Computed values

orthorhombic La3Sb2As [Immm, no. 71] by r2SCAN+rVV10 -> absorption of a small sphere in water (400 to 700 nm) 11 μm²/μm³, absorption of a small sphere in water (700 to 1350 nm) 4.8 μm²/μm³
tetragonal SnIn15Mg4 [P4/mmm, no. 123] by DFT (r2SCAN) -> absorption of a small sphere in water (400 to 700 nm) 3.5 μm²/μm³, absorption of a small sphere in water (700 to 1350 nm) 0.80 μm²/μm³
orthorhombic ZnRh6Y5 [Immm, no. 71] by DFT (r2SCAN) -> absorption of a small sphere in water (400 to 700 nm) 21 μm²/μm³, absorption of a small sphere in water (700 to 1350 nm) 5.8 μm²/μm³
tetragonal Zn4La2GeSi3 [P-4m2, no. 115] by DFT (r2SCAN) -> absorption of a small sphere in water (400 to 700 nm) 12 μm²/μm³, absorption of a small sphere in water (700 to 1350 nm) 4.2 μm²/μm³
tetragonal AgRuLa2 [P4/mmm, no. 123] by DFT (r2SCAN) -> absorption of a small sphere in water (400 to 700 nm) 14 μm²/μm³, absorption of a small sphere in water (700 to 1350 nm) 5.6 μm²/μm³
tetragonal AlGaTi [I41/amd, no. 141] by DFT (r2SCAN) -> absorption of a small sphere in water (400 to 700 nm) 15 μm²/μm³, absorption of a small sphere in water (700 to 1350 nm) 5.0 μm²/μm³
monoclinic BiZr3Te [P21/m, no. 11] by r2SCAN+rVV10 -> absorption of a small sphere in water (400 to 700 nm) 15 μm²/μm³, absorption of a small sphere in water (700 to 1350 nm) 5.4 μm²/μm³
ZrNi6Ge6 [P6/mmm] by DFT (r2SCAN) -> absorption of a small sphere in water (400 to 700 nm) 13 μm²/μm³, absorption of a small sphere in water (700 to 1350 nm) 4.8 μm²/μm³
monoclinic Ag3O4 [P21/c, no. 14] by DFT (r2SCAN) -> absorption of a small sphere in water (400 to 700 nm) 13 μm²/μm³, absorption of a small sphere in water (700 to 1350 nm) 3.3 μm²/μm³
tetragonal Pb2Pd [I4/mcm, no. 140] by DFT (r2SCAN) -> absorption of a small sphere in water (400 to 700 nm) 14 μm²/μm³, absorption of a small sphere in water (700 to 1350 nm) 3.1 μm²/μm³
tetragonal Pt4Ru [I4/m, no. 87] by DFT (r2SCAN) -> absorption of a small sphere in water (400 to 700 nm) 8.0 μm²/μm³, absorption of a small sphere in water (700 to 1350 nm) 1.6 μm²/μm³
tetragonal Pd3SrSi [P4/nmm, no. 129] by DFT (r2SCAN) -> absorption of a small sphere in water (400 to 700 nm) 21 μm²/μm³, absorption of a small sphere in water (700 to 1350 nm) 5.5 μm²/μm³